Simulation summary

crystal  space group  system  functional  remark  result
WAlO4  P21/c  (010) surface, 9.0 Å film  TM  -  electronic density of states near the Fermi level (within about 0.2 eV) 0.418 states/eV per atom
Ag1 Ga1 Zn1 (11-20)  P3m1  4.4 Å thick  r2SCAN+D3(BJ)-ATM  -  electronic density of states near the Fermi level (within about 0.2 eV) 0.297 states/eV per atom
Ti4C3O  R-3m  (11-20) surface, 7.6 Å film  hybrid DFT (HSE06)  -  electronic density of states near the Fermi level (within about 0.2 eV) 0.203 states/eV per atom
Ti2AlN MAX phase  -  -  hybrid DFT (HSE06)  -  electronic density of states near the Fermi level (within about 0.2 eV) 0.354 states/eV per atom
Rh1 V1 (110)  P4/mmm  9.5 Å thick  BEEF-vdW  -  electronic density of states near the Fermi level (within about 0.2 eV) 1.153 states/eV per atom
Au1 Bi2 Pt1 (11-20)  R-3m  8.0 Å thick  WC  -  electronic density of states near the Fermi level (within about 0.2 eV) 0.528 states/eV per atom
Sc5 Si2 Te2 (001)  Cmce  10.8 Å thick  DFT (PBEsol)  -  electronic density of states near the Fermi level (within about 0.2 eV) 1.028 states/eV per atom
Ag1 Au6 Ba2 Zn1 (010)  C2/m  10.3 Å thick  DFT (PBEsol)  -  electronic density of states near the Fermi level (within about 0.2 eV) 0.399 states/eV per atom
Pd1 Si1 Sr1 (001)  P2_13  13.0 Å thick  SCAN+rVV10  -  electronic density of states near the Fermi level (within about 0.2 eV) 0.471 states/eV per atom
Ag1 Ca5 (100)  C2/m  12.1 Å thick  hybrid DFT (HSE06)  doubtful  electronic density of states near the Fermi level (within about 0.2 eV) 0.887 states/eV per atom
Ca1 Mg3 Zn1 (010)  P2_1/m  8.5 Å thick  DFT (r2SCAN)  doubtful  electronic density of states near the Fermi level (within about 0.2 eV) 0.455 states/eV per atom
Ga1 In1 La1 Y1 (110)  F-43m  5.3 Å thick  DFT (PBEsol)  -  electronic density of states near the Fermi level (within about 0.2 eV) 1.045 states/eV per atom
Pt4Cu5Al  P-1  -  hybrid DFT (HSE06)  -  electronic density of states near the Fermi level (within about 0.2 eV) 0.233 states/eV per atom
V2CS  R-3m  (11-20) surface, 9.1 Å film  DFT-LDA  -  electronic density of states near the Fermi level (within about 0.2 eV) 0.862 states/eV per atom
Y4TaN5  I4  (110) surface, 21.1 Å film  r2SCAN+D3(BJ)  -  electronic density of states near the Fermi level (within about 0.2 eV) 0.321 states/eV per atom
As6 Ca3 Hf1 Sc2 (010)  C2/m  17.7 Å thick  optPBE-vdW  -  electronic density of states near the Fermi level (within about 0.2 eV) 0.256 states/eV per atom
Ba1 La3 (110)  P4/mmm  13.1 Å thick  DFT-LDA  -  electronic density of states near the Fermi level (within about 0.2 eV) 1.821 states/eV per atom
Nb1 Pt2 (110)  I4/mmm  9.6 Å thick  DFT (r2SCAN)  -  electronic density of states near the Fermi level (within about 0.2 eV) 0.558 states/eV per atom
Mo4Rh5Zn  P4/mmm  (110) surface, 5.8 Å film  DFT (PBEsol)  -  electronic density of states near the Fermi level (within about 0.2 eV) 1.059 states/eV per atom
As1 Ni3 S1  -  slab model of the (010) surface, ~13 Å thick, indexed on the ordered crystal's axes  hybrid DFT (HSE06)  -  electronic density of states near the Fermi level (within about 0.2 eV) 0.495 states/eV per atom
Rb2TiF5  Immm  (010) surface, 12.6 Å film  optB88-vdW  -  electronic density of states near the Fermi level (within about 0.2 eV) 0.388 states/eV per atom; spin polarisation near the Fermi level 94.04 %; maximum local spin moment 1.016 Bohr magnetons
Hf5 Nb1 Ru4  P4/mmm  -  r2SCAN+rVV10  -  electronic density of states near the Fermi level (within about 0.2 eV) 0.427 states/eV per atom
PtSbAs  P21/c  (001) surface, 6.3 Å film  DFT (r2SCAN)  -  electronic density of states near the Fermi level (within about 0.2 eV) 0.390 states/eV per atom
Ta4 Ti1 W5 (101)  P4/mmm  9.4 Å thick  vdW-DF-cx  -  electronic density of states near the Fermi level (within about 0.2 eV) 0.845 states/eV per atom
In1 La3 Sn3 (001)  C2/m  14.7 Å thick  vdW-DF-cx  -  electronic density of states near the Fermi level (within about 0.2 eV) 0.586 states/eV per atom
Co2 La6 Rh1 (11-20)  P-31m  13.9 Å thick  hybrid DFT (HSE06)  -  electronic density of states near the Fermi level (within about 0.2 eV) 0.784 states/eV per atom
Au1 Mg1 Pd1 Zn1  -  slab model of the (110) surface, about 13 Å thick, with silver in place of the outermost gold  hybrid DFT (HSE06)  -  electronic density of states near the Fermi level (within about 0.2 eV) 0.330 states/eV per atom
P2 Sc1 Zr1 (11-20)  R-3m  3.7 Å thick  DFT (PBEsol)  doubtful  electronic density of states near the Fermi level (within about 0.2 eV) 0.503 states/eV per atom
Co2 Ga3 La3  C2/m  -  DFT (PBEsol)  -  electronic density of states near the Fermi level (within about 0.2 eV) 0.582 states/eV per atom; GH 33.93 GPa; modulus of elasticity (Hill average) 87.81 GPa; Poisson's ratio νH in the Hill approximation 0.294; polycrystalline longitudinal elastic wave velocity vl 3.974 km s⁻¹; transverse acoustic velocity vT in polycrystalline form 2.146 km s⁻¹
Ge1 Sb1 Te3  R3m  2D sheet, 1L  r2SCAN+rVV10  doubtful  electronic density of states near the Fermi level (within about 0.2 eV) 0.425 states/eV per atom
Ag1 La1 Ni1 Si2 (100)  P4/nmm  8.3 Å thick  hybrid DFT (HSE06)  -  electronic density of states near the Fermi level (within about 0.2 eV) 0.463 states/eV per atom
half-Heusler MgPdSb  -  -  rMGGAC  -  electronic density of states near the Fermi level (within about 0.2 eV) 0.398 states/eV per atom; mean Fermi velocity ⟨vF⟩ 8.414 10⁵ m/s